| Formula | Symmetry | Case | Method | Remark | Flat-lens zone efficiency at λ = 633 nm [%] | Refractive index n of the film at 633 nm | k_film(633 nm) |
|---|---|---|---|---|---|---|---|
| Ag2 Cd1 Ge1 Se2 Te2 | #5 | gap: HSE06, wavelength: 633, pitch: 285, height: 316 | an index that was given by hand | with an index that was given by hand | 15 | 3.18 | 0.45 |